Computed values

Within DFT (PBE), Al(OH)F2 (I4122, #98) is found to have an enthalpy of formation of -2.68 eV atom⁻¹.
GaSCl (Pca21, #29) was studied in DFT (PBE), where its enthalpy of formation equals -0.91 eV atom⁻¹.
Within r2SCAN meta-GGA, Ti2Al5Si (P4/mmm) is found to have a bulk elastic modulus of 120 GPa.
Pb(OH)2 (Cmc21, #36) was studied in r²SCAN+rVV10, where its calculated density equals 6.83 g/cm³ and its atomization energy per atom equals 3.81 eV atom⁻¹. In experiments on Pb(OH)2 (phase not stated), the density is 5.69 g/cm³.